DFT results

With DFT (r2SCAN), we obtain for a Ga atom (bonded to 4 O; 2.46 Å from the defect) at an O vacancy with two H 2.7 and 4.2 Å away (charge +2; as one H on metal and a hydroxyl; the missing O was bonded to 3 Ga; the metals nearest to the vacant site are Ga at 2.0 Å, Ga at 2.1 Å, Ga at 2.4 Å, Ga at 2.8 Å and Ga at 3.4 Å) in Ga-Zn-O in the amorphous phase (Ga:Zn at. ratio 5:1) (remark: not checked against measurements; a learned potential made the glass; without the cell's charged background, about 0.2 eV higher per unit of positive charge; with the core hole its sign may differ) a ΔEB(Ga 1s, initial state) with respect to the pristine-film Ga average of -0.20 eV and a change in the atom's initial-state Ga 1s binding energy on introducing the defect of -0.42 eV.

Calculations on a Ga atom (bonded to 4 O; 3.52 Å from the defect) at an O vacancy holding one H (charge -1; as H on metal; the missing O was bonded to 3 Ga; nearest metals Ga at 1.7 Å, Ga at 1.8 Å, Ga at 2.2 Å, Zn at 2.9 Å and Ga at 3.1 Å) in Ga-Zn-O in the amorphous phase (Ga:Zn at. ratio 2:1) with DFT (r2SCAN) (remark: not checked against measurements; a learned potential made the glass; metals trap two of the electrons; without the cell's charged background, about 0.2 eV higher per unit of positive charge; with the core hole its sign may differ) yield a ΔEB(Ga 1s, initial state) with respect to the pristine-film Ga average of 0.25 eV and a change in the atom's initial-state Ga 1s binding energy on introducing the defect of -0.04 eV.

Calculations on a Ga atom (bonded to 4 O; 3.59 Å from the defect) (the lower in shift of 2 such) at an O vacancy holding one H (charge +1; as H on metal; the missing O was bonded to 3 Ga; nearest metals Ga at 1.9 Å, Ga at 2.1 Å, Ga at 2.4 Å, Ga at 3.4 Å and Ga at 3.6 Å) in In-Ga-O in the amorphous phase (In:Ga at. ratio 1:5) with DFT (r2SCAN) (remark: not checked against measurements; a learned potential made the glass; includes a lasting rearrangement of the glass; without the cell's charged background, about 0.2 eV higher per unit of positive charge; with the core hole its sign may differ) yield a ΔEB(Ga 1s, initial state) with respect to the pristine-film Ga average of 0.04 eV and a change in the atom's initial-state Ga 1s binding energy on introducing the defect of 0.08 eV.

Calculations on a Ga atom (neighbours O at 1.78, 1.82 and 1.88 Å; H at 1.67 Å; nearest metal Ga at 2.93 Å; 1.67 Å from the defect) at an O vacancy holding one H (charge +1; as H on metal; the missing O was bonded to 2 Ga; nearest metals Ga at 1.8 Å, Ga at 2.0 Å, Ga at 2.7 Å, In at 3.3 Å and In at 3.6 Å) in In-Ga-O in the amorphous phase (In:Ga at. ratio 1:2) with DFT (r2SCAN) (remark: not checked against measurements; a learned potential made the glass; without the cell's charged background, about 0.2 eV higher per unit of positive charge; with the core hole its sign may differ) yield a ΔEB(Ga 1s, initial state) with respect to the pristine-film Ga average of 0.66 eV and a change in the atom's initial-state Ga 1s binding energy on introducing the defect of 1.06 eV.